{"formula": "ZnMg2STe2", "sg": "P3m1", "xc": "HSE06@PBE", "calculated E_g [eV]": 1.3}
{"formula": "NaBiS2 (sodium bismuth sulfide)", "sg": "Fdd2", "xc": "revPBE+D3(BJ)", "remark": "doubtful: it includes the strain energy of another functional's geometry", "formation energy [eV atom⁻¹]": -0.9}
{"formula": "HfSiO4 (hafnium silicate)", "sg": "Cmmm", "case": "(010) face, slab thickness = 9.8 Å", "xc": "LDA", "E_vac − E_VBM [eV]": 7.1}
{"formula": "MgLi5", "sg": "P-6m2", "case": "(11-20) face, slab thickness = 6.1 Å", "xc": "MEAM (force field)", "surface formation energy [J/m²]": 0.5}
{"formula": "alpha-quartz germanium dioxide", "sg": "P3_221", "case": "(0001) face, slab thickness = 7.6 Å", "xc": "LDA", "remark": "doubtful: it includes the strain energy of another functional's geometry", "surface formation energy [J/m²]": 1.0}
{"formula": "MgC2 (magnesium acetylide)", "sg": "I4/mmm", "case": "(001) face, slab thickness = 14.1 Å", "xc": "SCAN", "remark": "doubtful: it includes the strain energy of another functional's geometry", "surface formation energy [J/m²]": 1.1}
{"formula": "CoLaSi", "sg": "P4/nmm", "case": "(100) face, slab thickness = 10.0 Å", "xc": "MACE-MPA-0 (machine-learned potential)", "surface formation energy [J/m²]": 1.1}
{"formula": "ordered Zr0.5Ti0.5Te2", "case": "nanosheet", "xc": "PBE", "average DOS within approximately ±0.4 eV of the Fermi level [states/eV per atom]": 0.424}
{"formula": "CoTa2", "sg": "I4/mcm", "xc": "PBE", "average DOS within approximately ±0.2 eV of the Fermi level [states/eV per atom]": 0.868}
{"formula": "ferruccite (NaBF4)", "sg": "Cmcm", "case": "(001) surface, 6.9 Å film", "xc": "PBEsol", "E_vac − E_VBM [eV]": 9.2}
{"formula": "Al2AgNi", "sg": "R-3m", "xc": "MACE-MPA-0 (machine-learned potential)", "bulk modulus [GPa]": 101}
{"formula": "NiVSi", "sg": "F-43m", "xc": "MACE-MPA-0 (machine-learned potential)", "Voigt–Reuss–Hill shear modulus [GPa]": 61.03, "Hill-averaged Young's modulus [GPa]": 163.3, "c11 [GPa]": 228.8, "c12 [GPa]": 136.9, "c44 [GPa]": 73.83}
{"formula": "zinc-blende germanium carbide", "xc": "r²SCAN", "Voigt–Reuss–Hill shear modulus [GPa]": 159.1, "Hill-averaged Young's modulus [GPa]": 375.4, "c11 [GPa]": 344.5, "c12 [GPa]": 120.8, "c44 [GPa]": 201.6, "ν_H": 0.180}
{"formula": "K2Na2HCl3", "sg": "I4/mmm", "xc": "RPBE", "average volume per atom [Å3/atom]": 29}
{"formula": "Sc2Cd2InGaC4", "sg": "I-42m", "xc": "PBE", "remark": "doubtful: the cell and its end members may not have kept one structure", "excess enthalpy over a mechanical mixture of P-4m2 ScCdInC2 and P-4m2 ScCdGaC2 [meV atom⁻¹]": -2.703}
{"formula": "Ir3CaSrO8", "sg": "R3m", "xc": "PBEsol", "average volume per atom [Å3/atom]": 13}
{"formula": "zinc aluminate spinel", "xc": "r²SCAN", "lattice parameter a [Å]": 8.081, "experiment": "a = 8.101 Å (gahnite (spinel))"}
{"formula": "Bi2Se", "sg": "P-3m1", "case": "Mo substituting for Bi (site 2 of 4), 4.17% Mo", "xc": "PBE", "remark": "doubtful", "average DOS within approximately ±0.4 eV of the Fermi level [states/eV per atom]": 0.463}
{"formula": "scotlandite (lead sulfite)", "xc": "r²SCAN", "calculated direct band gap [eV]": 3.744}
{"formula": "Cd2Mg2I5Cl3", "case": "nanosheet", "xc": "LDA", "remark": "doubtful", "E_vac − E_VBM [eV]": 6.3}
{"formula": "MoTiW2Si8", "sg": "P-1", "xc": "MACE-MPA-0 (machine-learned potential)", "Voigt–Reuss–Hill shear modulus [GPa]": 167.0, "Hill-averaged Young's modulus [GPa]": 406.4, "highest phonon frequency at q = 0 for the cell used in the calculation [cm-1]": 385.8, "excess enthalpy over a mechanical mixture of C2/m WMoSi4 and C2/m WTiSi4 [meV atom⁻¹]": -15.51}
{"formula": "B2 TlMg", "sg": "Pm-3m", "case": "neutral C at an interstitial site (C_i), 32-atom cell, Tl-rich growth conditions", "xc": "PET-MAD-S 1.6 (machine-learned potential)", "defect formation energy [eV]": 2.2}
{"formula": "Sn8AuPt", "sg": "C222", "case": "(010) face, slab thickness = 5.9 Å", "xc": "PBE", "work function [eV]": 4.1}
{"formula": "Zn2CdMg2O5", "sg": "R3m", "xc": "MACE-MPA-0 (machine-learned potential)", "c44 [GPa]": 29.91, "ν_H": 0.345}